Calculated properties

MACE-MPA-0 (machine-learned potential) run on zirconium carbosulfide MAX phase, B_C, 1 in every 8 substituted finished: energy of substitution = 0.34 eV
DFT (PBEsol) run on Re4As6S3 (R3m, no. 160), Nb_Re (next to 3 As, 3 Re and 3 S), 1 in every 8 substituted finished: energy of substitution = -0.19 eV
PBE+D3(BJ) run on TiSn2SSe5 (P3m1, no. 156), Cl_Se (site 5 of 5), 1 in every 20 substituted finished: energy of substitution = -0.78 eV
MACE-MPA-0 (machine-learned potential) run on CuCrBr4 (P2/m), Se substituting for Br (next to 1 Cr and 2 Cu), 1 in 16 (remark: doubtful: it includes the strain energy of another functional's geometry) finished: energy of substitution = 0.77 eV
DFT (PBEsol) run on alpha-germanium nitride, In_Ge (site 2 of 2), 1 in every 12 substituted finished: energy of substitution = 2.99 eV
DFT (PBEsol) run on AlIn3NSb3 (R3m, no. 160), Se_N, 1 in every 4, with +1.2% equibiaxial strain parallel to (0001) in the ordered crystal's frame finished: energy of substitution = -1.95 eV
PET-OMat-S (machine-learned potential) run on ordered ZnS0.8Te0.2 (Cm, no. 8), Se_S (site 2 of 4), 1 in every 12 substituted finished: energy of substitution = 0.19 eV
DFT (PBE) run on ordered Ge1.5Si1.5N4 (R3, no. 146), O_N (next to 3 Si), 1 in every 16 substituted (remark: doubtful: it includes the strain energy of another functional's geometry) finished: energy of substitution = 0.29 eV